{"compound": "Ti2CGe MAX phase", "space_group": "P63/mmc", "system": "uniaxial strain ε = +0.75% along [0001]", "method": "DFT (PBEsol)", "lattice constant a [Å]": 3.047, "lattice constant c [Å]": 12.98, "density [g/cm³]": 5.739, "mean distance to the nearest neighbour [Å]": 2.262, "shortest distance from Ti to its first shell of neighbours [Å]": 2.105, "longest distance from Ti to its first shell of neighbours [Å]": 2.105, "expt.": "unstrained Ti2CGe (MAX phase, P63/mmc): a = 3.07, c = 12.93 Å; unstrained Ti2CGe (P63/mmc): density 5.68 g/cm³ (theoretical density from lattice parameters)"}